Simulation summary

At the GGA-PBEsol level, the band of the Mo-Cl stretch of Cl bonded to Mo (mixed with the skeletal bend at Mo bonded to three Cl and two O; one mode per cell) at the reacting site after the step O-H* + O-MoCl4* → (O)2MoCl3* + HCl (earlier: MoCl5 binds at O-H and loses Cl as HCl) on SiO2 (amorphous, surface OH: 4.1 nm⁻²) (1.5 nm² surface cell) (remark: one small patch, and a learned potential made the glass; the product may have lower forms) shows a mean length of the stretching bonds of 2.282 Å.
At the rev-vdW-DF2 level, the band of the Si-H stretch of SiH bonded to three Si (2 modes per cell) at the reacting site before the step N-H* + MoO2Cl2 → N-MoO2Cl* + HCl on 2×1-reconstructed (100) face of silicon with each row consisting of identically oriented NH2–Si–Si–H dimers (1.2 nm² surface cell) shows a mean length of the stretching bonds of 1.511 Å.
At the GGA-PBEsol level, the band of the symmetric N-H stretch of weakly hydrogen-bonded NH2 bonded to Si (one mode per cell) on amorphous Si3N4 surface terminated with 4.3 NH2 and 4.3 NH groups per nm² (1.2 nm² surface cell) (remark: one small patch, and a learned potential made the glass) shows a mean length of the stretching bonds of 1.030 Å.